Calculated properties

With r2SCAN+rVV10//rev-vdW-DF2, we obtain for CH3CO* → CH2CO* + H* on Co(0001) (remark: not checked against measurements) a reaction energy (each species adsorbed separately) of 0.20 eV.
Calculations on the RhI* → Rh* + I* step on Si-terminated RhSi(011), a MnP-type structure indexed with b < a < c with optB88-vdW//rev-vdW-DF2 (remark: this method puts whole depositions too far uphill) yield a reaction energy (each species adsorbed separately) of 0.59 eV.
With RPBE//rev-vdW-DF2, we obtain for cyclo[CH(O)CHCHCHCHCH](ads) + O(ads) → cyclo[CCHCHCH(O)CHCH](ads) + OH(ads) on Mo(110) (remark: not checked against measurements) a reaction energy (each species adsorbed separately) of 1.24 eV.
Calculations on the reaction O-H* + AlMe2(OiPr) → O-AlMe(OiPr)* + CH4 (AlMe2(OiPr) = isopropoxodimethylaluminium) on SiOCH model surface of methylated a-SiO2 (2.8 Si-CH3/nm², 1.4 OH/nm²) (lateral cell area: 1.45 nm²) with optB88-vdW//r2SCAN+rVV10 (remark: not checked against measurements; one patch of a glass that a learned potential made; the slab may have a lower form) yield a reaction energy (from the separated reactants to the adsorbed products) of -2.64 eV, a reaction energy (from the separated reactants to the separated products) of -2.42 eV and a desorption energy of the gaseous product of 0.22 eV.
Calculations on the etch step *RhCl + *Cl → RhCl2(g) (the Rh is an adatom, and takes Cl from the terrace) on Rh(111) with 6.0 Cl per nm² on its terrace (0.99 nm² cell) with RPBE//r2SCAN+rVV10 (remark: not checked against measurements; another form of the site takes a further ligand with no barrier; its electronic state is in doubt; r2SCAN+rVV10's magnetism here may be an artefact) yield a reaction energy (to the adsorbed product in its lowest form found) of -0.62 eV.
Calculations on the reaction SiH2CH3* → CH3* + SiH2* on Ni-terminated δ-Ni2Si(100) (axes b < a < c) with r2SCAN+rVV10//rev-vdW-DF2 (remark: not checked against measurements) yield a reaction energy (each species adsorbed separately) of 0.82 eV.
With HSE06-D3(BJ)//r2SCAN+rVV10, we obtain for the reaction MoCl5 → MoCl4* + Cl* at a full inhibitor layer of pyrrole (bound by pyrrole + OH* → C4H4N* + H2O; 2.7 per nm²) on amorphous Al2O3 surface with an OH density of 7.2 nm⁻² (lateral cell area: 1.11 nm²) (remark: not checked against measurements; one patch of a glass that a learned potential made; the slab has a lower form) a reaction energy (from the separated reactants to the adsorbed products) of -0.70 eV.
Calculations on the reaction H2 → H* + H* on bare WC(0001), ending in W (lateral cell area: 0.88 nm²) with r2SCAN+rVV10 (remark: not checked against measurements) yield a reaction energy (from the separated reactants to the adsorbed products, with the surface annealed) of -2.30 eV.
With r2SCAN+rVV10//rev-vdW-DF2, we obtain for the reaction Ti(N(CH3)2)2(Cp)* → Ti(N(CH3)2)2* + (Cp)* on Si-terminated TiSi(210) (axes b < c < a) (remark: this method puts whole depositions too far uphill) a reaction energy (each species adsorbed separately) of 0.39 eV.
With rev-vdW-DF2, we obtain for the reaction cyclo[C(CH2CH3)(O)CCCHCH]* → cyclo[C(CH2CH3)(O)CCCCH]* + H* on Ru(10-15) (remark: not checked against measurements) a reaction energy (each species adsorbed separately) of 0.04 eV.
Calculations on the reaction Al-N + HBr → Al-Br + H-N of one molecule with one Al-N bond in vitreous AlN (one bond selected for low TS and product energies, r = 1.84 Å, CN(attacked Al) = 4 N, CN(leaving N) = 3 Al, angles to the bond at the leaving atom 104° and 120°) with rev-vdW-DF2 on r2SCAN+rVV10 geometries (remark: the same calculation in r2SCAN+rVV10 missed its lab check on reaction energies; a learned potential made the glass; other bonds change too; the search is unsure in glasses with a metal; the molecule falls apart with no barrier; the attacked bond doesn't fully break) yield a reaction energy (from the free gas and the empty glass, negative if favourable) of -0.66 eV.
With RPBE//rev-vdW-DF2, we obtain for the elementary step CH3CH* → CH3* + CH* over silicon-terminated ZrSi2(021) indexed with c < a < b (remark: not checked against measurements) a reaction energy (each species adsorbed separately) of -0.73 eV.
Calculations on the ligand transfer F* + Al(C2H5)3 → C2H5* + AlF(C2H5)2, which hands C2H5 to a top Ga atom (originally bonded to 3 F and 2 O) on fluorinated β-Ga2O3(010), with 11.6 F per nm² (1.37 nm² cell) with HSE06-D3(BJ)//r2SCAN+rVV10 (remark: not checked against measurements; the surface is metastable, as it has a lower form) yield a reaction energy (from the separated reactants to the separated products) of -1.44 eV, a reaction energy (from the separated reactants to the adsorbed products, before desorption) of -3.14 eV and a desorption energy of the gaseous product of 1.70 eV.
Calculations on the reaction Ti(N(CH3)2)Cl2* → Ti(N(CH3)2)Cl* + Cl* on N/Ti-terminated TiN(100) with optB88-vdW//rev-vdW-DF2 (remark: this method puts whole depositions too far uphill) yield a reaction energy (each species adsorbed separately) of 0.69 eV.
Calculations on the reaction Co(C2H5)Cl* + H* → CoCl* + C2H6* on the Al/Co-terminated CoAl(110) surface with r2SCAN+rVV10//rev-vdW-DF2 (remark: this method puts whole depositions too far uphill; the energy of spin polarization is rev-vdW-DF2's; the program warned about an electronic state; the slab's lower magnetic state isn't used) yield a reaction energy (each species adsorbed separately) of 0.13 eV.
Calculations on the etch step (*Cl)3(*O)(*OH)HfCl → the surface without it + HfCl4(g) (HfCl4 leaving; once the site has reacted with 4 HCl) on clean (001) facet of m-HfO2 (lateral cell area of 1.06 nm²) with HSE06-D3(BJ)//r2SCAN+rVV10 (remark: not checked against measurements; it's only for a move to another site; the surface is metastable, as it has a lower form) yield a reaction energy (to the adsorbed products, before desorption) of -1.00 eV.